Simulation summary

formula  case  method  remark  result
α-cristobalite SiO2(101) with 4.9 single silanols per nm²  band of the Hf-S stretch of SH bonded to Hf (mixed with the torsion of SH bonded to Hf; one mode per cell) at the reacting site after the step O-HfI3* + H2S → O-HfI2(SH)* + HI (earlier: HfI4 binds at O-H and loses I as HI), 1.6 nm² cell  rev-vdW-DF2  the product may have lower forms  mean length of the stretching bonds 2.474 Å
hydroxylated monoclinic ZrO2(-111), with 4.5 bridging OH per nm²  reaction O-H* + O-Zr(NEt2)3* → (O)2Zr(NEt2)2* + HNEt2 (later ligand exchange; following O-H* + Zr(NEt2)4 → O-Zr(NEt2)3* + HNEt2; the grafted Zr is bonded to two O of the surface), 1.33 nm² cell  transition-state theory on RPBE//r2SCAN+rVV10  r2SCAN+rVV10 missed its lab check on barriers  log10 of the rate constant of crossing the barrier in s⁻¹ (100 °C) 5.2; log10 of the rate constant of crossing the barrier in s⁻¹ (200 °C) 6.8; log10 of the rate constant of crossing the barrier in s⁻¹ (300 °C) 7.8; log10 of the rate constant of crossing the barrier in s⁻¹ (400 °C) 8.6
c-indium sesquioxide  N dopant on an O site complexed with a Ti dopant on an In site, charge state +3, total spin 1/2, In site with CN = 6 (avg. In–O 2.19 Å), point group ≈ C1  PBEsol on HSE06 geometries  -  net spin on all the In atoms 0.04 electrons; net spin on all the N atoms 0.57 electrons; net spin on all the O atoms 0.40 electrons; net spin on all the Ti atoms -0.01 electrons
heterostructure of monolayer PtSe<sub>2</sub> on polar monolayer CuGaP<sub>2</sub>Se<sub>6</sub>  PtSe<sub>2</sub> on the polar layer's Cu-bearing face, √3×√3 on 1×1 cells twisted by 30°, polar layer strained to fit with its dipole pointing at the interface  optB86b-vdW  not checked against measurements  valence band maximum relative to the vacuum above -5.613 eV; conduction band minimum relative to the vacuum above -4.636 eV
cubic yttrium(III) oxide  vacancy on the Y sublattice, at the Y site with 6 O neighbors (average distance 2.28 Å), spin moment 1 μB in the -2 charge state and 0 μB in the -3 charge state  r2SCAN  one charge is never the lowest (negative U); such energies were too low in their lab check  vertical emission energy if radiative (electron capture at charge -2) 2.81 eV; vertical photoionization energy (electron release from charge -3) 4.22 eV
monoclinic hafnium dioxide  C dopant on an O site complexed with a Nb dopant on a Hf site, most stable geometry for each charge state  DD-r2SCAN  not checked against measurements  relaxation volume (charge +2, Fermi level at the valence band top) -0.2 Å³; relaxation volume (charge +2, Fermi level at the conduction band bottom) 2.3 Å³
4H-carborundum  C on the Si site complexed with a Cl dopant on a C site, hk pair with h on the C sublattice and k on the Si sublattice, net magnetic moment 1 μB when the charge is 0 and 0 μB when it is -1  r2SCAN  the same atoms are lower as another defect; depends on the cell's size; such values missed their lab check  relaxation energy (charge 0, from the geometry of charge -1) 0.53 eV; Huang Rhys factor (charge 0, from the geometry of charge -1) 8.6; effective phonon energy (charge 0, along the 0/-1 configuration coordinate) 56 meV; relaxation energy (charge -1, from the geometry of charge 0) 0.40 eV; Huang Rhys factor (charge -1, from the geometry of charge 0) 6.2; effective phonon energy (charge -1, along the 0/-1 configuration coordinate) 57 meV
bare α-Al2O3(1-102)  etch step Cl2(g) → Cl (on 1 Al) + Cl (on 1 O) (Cl2 breaking its Cl-Cl bond), 1.22 nm² cell  r2SCAN+rVV10  -  Cl-Cl distance at the transition state (a bond that the reaction breaks) 2.31 Å
Al(CH<sub>3</sub>)<sub>3</sub> at Al-terminated ZrAl<sub>3</sub>(110) (D0₂₃ phase)  -  rev-vdW-DF2  some starts fell apart, so it may be short-lived  zero-point energy change on adsorption 0.03 eV; net Bader charge on the adsorbate -1.06 e; work function change on adsorption (one adsorbate per 1.47 nm²) -0.26 eV; highest harmonic wavenumber of the adsorbate 3001 cm-1
bare monoclinic WO3(001)  reaction WF6 → WF5* + F* (dissociative adsorption), 1.08 nm² cell  HSE06-D3(BJ)//r2SCAN+rVV10  r2SCAN+rVV10 missed its lab check on barriers  activation barrier (from the adsorbed state) 0.75 eV; transition-state energy (relative to the separated reactants) 0.07 eV; reverse barrier 0.38 eV; overall barrier (largest rise from any state to a later one) 0.75 eV
GaN (gallium(III) nitride)  Al dopant on a Ga site complexed with a vacancy on the Ga sublattice, charge -2, C1 symmetry, further mode above the host's phonon bands: the 4th highest of 4, largest on an N with 3 Ga as neighbours  r2SCAN  -  harmonic wavenumber 763 cm-1
cubic dysprosium(III) oxide  Fe interstitial defect  HSE06  a lower state may be missing; this method missed its lab check on levels  zero phonon line (hole capture at charge +1) 3.04 eV; relaxation energy (hole capture at charge +1) 1.07 eV; mean phonon energy (hole capture at charge +1) 53 meV; lower bound on the Huang Rhys factor (hole capture at charge +1) 20.1; classical barrier to nonradiative capture (hole capture at charge +1) 0.91 eV; emission peak if radiative (hole capture at charge +1) 1.97 eV